First-principles data

According to r2SCAN meta-GGA, AgAu5CaLa2 (Amm2, orthorhombic) has a mean distance from Au to its 3 nearest neighbours of 2.746 Å.